| Crystal | Space group | Theory | DOS within ~0.4 eV of EF [states/eV per atom] |
|---|---|---|---|
| WTeReSe9 | P3m1 | DFT-PBEsol | 0.482 |